{"compound": "aluminum nitride (AlN)", "system": "Ru(Al) center, charge +2, spin 1/2, about Cs symmetry, nucleus: Al with 4 N at 1.86 to 1.96 Å, 3.18 Å from the atom with the most spin, mean of 2 alike", "method": "PBEsol on HSE06 geometries", "e²qQ/h of ²⁷Al [MHz]": 8.11, "spin-up minus spin-down electron count in the atom's Voronoi cell [electrons]": 0.010}
{"compound": "theta-alumina", "system": "N(O)-V(Al), charge 0, spin 1, on the Al site with 4 O at a mean 1.77 Å and the O site with 3 Al at a mean 1.83 Å, about Cs symmetry, nucleus: Al with 6 O at 1.89 to 1.98 Å, part of the defect, 3.75 Å from the atom with the most spin", "method": "r2SCAN on HSE06 geometries", "e²qQ/h of ²⁷Al [MHz]": 6.70, "spin-up minus spin-down electron count in the atom's Voronoi cell [electrons]": 0.000}
{"compound": "4H-silicon carbide", "system": "Al(Si)-F(i), 4H polytype, charge -1, spin 1/2, on the hexagonal site of Si, about C1 symmetry, nucleus: Al with 1 F at 1.77 Å and 3 C at 1.94 to 1.99 Å, part of the defect, 2.44 Å from the atom with the most spin", "method": "DD-PBE0 on HSE06 geometries", "remark": "this charge is never the stable one", "e²qQ/h of ²⁷Al [MHz]": 21.2, "spin-up minus spin-down electron count in the atom's Voronoi cell [electrons]": 0.047}
{"compound": "β-Ga2O3", "space_group": "C2/m", "system": "Al on Ga's site next to Zn on Ga's site, charge +1, spin 1, on the Ga site with 4 O at a mean 1.84 Å and the Ga site with 6 O at a mean 2.00 Å, about C1 symmetry, nucleus: Al with 6 O at 1.87 to 1.99 Å, part of the defect, 1.97 Å from the atom with the most spin", "method": "DD-PBE0 on HSE06 geometries", "e²qQ/h of ²⁷Al [MHz]": 3.09, "spin-up minus spin-down electron count in the atom's Voronoi cell [electrons]": -0.006}
{"compound": "anatase (titanium dioxide)", "system": "Al(Ti)-Y(Ti), charge -1, spin 1/2, about Cs symmetry, nucleus: Al with 6 O at 1.85 to 2.03 Å, part of the defect, 2.03 Å from the atom with the most spin", "method": "HSE", "remark": "this charge is never the stable one", "e²qQ/h of ²⁷Al [MHz]": -5.04, "η": 0.88, "spin-up minus spin-down electron count in the atom's Voronoi cell [electrons]": -0.006, "s-orbital spin population in the atom's PAW sphere [electrons]": -0.002, "local p-channel spin population (PAW-sphere projection) [electrons]": -0.003, "d-projected spin magnetization within the atom's PAW sphere [electrons]": -0.002}
{"compound": "monoclinic ZrO2", "space_group": "P21/c", "system": "Al on Zr's site next to Al on Zr's site, charge -1, spin 1/2, about C1 symmetry, nucleus: Al with 4 O at 1.84 to 1.88 Å, part of the defect, 2.65 Å from the atom with the most spin", "method": "PBEsol on HSE06 geometries", "remark": "this charge is never the stable one", "e²qQ/h of ²⁷Al [MHz]": 9.89, "spin-up minus spin-down electron count in the atom's Voronoi cell [electrons]": -0.004}
{"compound": "sinoite (disilicon dinitride oxide)", "system": "Al(Si)-B(Si), charge -1, spin 1/2, about C1 symmetry, nucleus: Al with 1 O at 1.71 Å and 3 N at 1.80 to 1.90 Å, part of the defect, 1.9 Å from the atom with the most spin", "method": "r2SCAN on HSE06 geometries", "remark": "the sign means little, as η is near 1", "e²qQ/h of ²⁷Al [MHz]": 5.05}
{"compound": "zirconium silicate (ZrSiO4)", "space_group": "No. 141", "system": "Al(Si)-P(Si), charge +1, spin 1/2, about Cs symmetry, nucleus: Al with 4 O at 1.71 to 1.81 Å, part of the defect, 1.81 Å from the atom with the most spin", "method": "DD-PBE0 on HSE06 geometries", "remark": "the sign means little, as η is near 1", "e²qQ/h of ²⁷Al [MHz]": -12.9}
{"compound": "gallium nitride (GaN)", "system": "Al(Ga)-Fe(Ga), charge 0, spin 5/2, about C1 symmetry, nucleus: Al with 4 N at 1.89 to 1.91 Å, part of the defect, 3.18 Å from the atom with the most spin", "method": "PBEsol on HSE06 geometries", "e²qQ/h of ²⁷Al [MHz]": 0.74, "spin-up minus spin-down electron count in the atom's Voronoi cell [electrons]": 0.015}